{"formula": "Sn_5/1T-SnS2 (monolayer)", "case": "putative global minimum, unreacted with the surface", "xc": "r2SCAN+rVV10", "remark": "this method missed its lab check", "binding energy per atom against isolated adatoms (positive if bound) [eV]": 0.40, "energy to detach one atom as an isolated adatom [eV]": 0.24, "binding energy per atom against free atoms (positive if bound) [eV]": 2.72, "energy to split into adsorbed clusters of 3 and 2 atoms [eV]": 1.03}
{"formula": "cubic Nb (niobium)", "sg": "Im-3m", "case": "F interstitial migration", "xc": "r2SCAN+rVV10 + harmonic transition-state theory on rescaled r2SCAN geometries and vibrations", "remark": "not checked against measurements", "log10 of the diffusivity in m²/s (100 °C)": -15.3, "log10 of the diffusivity in m²/s (400 °C)": -11.7, "log10 of the diffusivity in m²/s (800 °C)": -10.0, "activation energy of diffusion (Arrhenius slope at 400 °C) [eV]": 0.60, "log10 of the diffusion prefactor D0 in m²/s (400 °C)": -7.2}
{"formula": "amorphous oxide with a metal composition of In:Ga:Zn = 1:3:2", "case": "O atom (bonded to 2 Ga and 1 Zn; 3.14 Å from the defect) at an O vacancy (charge +2; the missing O was bonded to 3 Ga; nearest metals Ga at 1.9 Å, Ga at 2.1 Å, Ga at 2.4 Å, Ga at 3.3 Å and Ga at 3.3 Å)", "xc": "r2SCAN", "remark": "not checked against measurements; a learned potential made the glass; includes a lasting rearrangement of the glass; without the cell's charged background, about 0.2 eV higher per unit of positive charge; with the core hole its sign may differ", "initial-state O 1s binding-energy shift (relative to its element's mean in the defect-free film) [eV]": 0.37, "initial-state O 1s binding-energy shift (relative to the same atom without the defect) [eV]": 0.21}
{"formula": "the reaction HCOOH* → COOH* + H* on Ir(111) precovered with 1.9 (MeCp) per nm²", "case": "1.61 nm² cell", "xc": "RPBE//rev-vdW-DF2", "remark": "any barrier to entering the layer is left out", "energy of the transition state relative to the gas-phase reactant [eV]": 0.86}